{"compound": "P-31c Ti6O(10-10) on F-43m BAs(110)", "method": "r²SCAN+rVV10", "shortest nearest-neighbour distance across the interface [Å]": 2.21, "interface dipole [eV]": -1.58}
{"compound": "Ti (10-11) [P6_3/mmc]/Sb2Se3 (100) [Pnma] stack", "method": "r²SCAN+rVV10", "shortest nearest-neighbour distance across the interface [Å]": 2.45, "interface dipole [eV]": -0.391}
{"compound": "Mo (110) [Im-3m]/BeO (11-20) [P6_3mc] stack", "method": "r²SCAN+rVV10", "shortest nearest-neighbour distance across the interface [Å]": 2.25, "interface dipole [eV]": 0.963}
{"compound": "Al (100) [Fm-3m]/GeO2 (100) [P4_2/mnm] stack", "method": "r²SCAN+rVV10", "shortest nearest-neighbour distance across the interface [Å]": 1.72, "interface dipole [eV]": -1.23}
{"compound": "R-3m PtCoO2(0001) on F-43m ZnS(111)A", "method": "r²SCAN+rVV10", "shortest nearest-neighbour distance across the interface [Å]": 2.21, "interface dipole [eV]": -0.739}
{"compound": "P3121 AlPO4(0001) on P41212 SiO2(101)", "method": "r²SCAN+rVV10", "shortest nearest-neighbour distance across the interface [Å]": 1.66}
{"compound": "Pt (111) [Fm-3m]/TeO2 (101) [P4_12_12] stack", "method": "r²SCAN+rVV10", "shortest nearest-neighbour distance across the interface [Å]": 2.09, "interface dipole [eV]": 0.931}
{"compound": "Fm-3m Co2MnSi(211) on C2/c Y2SiO5(11-1)", "method": "r²SCAN+rVV10", "shortest nearest-neighbour distance across the interface [Å]": 1.97, "interface dipole [eV]": 1.46}